orthorhombic tridymite (SiO$_2$) [No. 20], (110)-oriented surface, thickness t = 13.2 Å by HSE06@PBE -> ionization energy 7.85 eV; vs observed: SiO2 (amorphous): ionisation energy = 9.4 eV
Li$_2$Bi$_2$Se$_3$S(100) slab [No. 44], thickness t = 8.4 Å by RPBE -> ionization energy 4.67 eV
BiSbTe$_3$ [No. 12], two-dimensional structure, 2-layer slab by HSE03 -> ionization energy 4.97 eV
WZ InP(11-20) slab, thickness t = 8.4 Å by PBE+D4 -> ionization energy 5.39 eV; vs observed: InP (phase not stated): ionisation energy = 5.69 eV (photothreshold)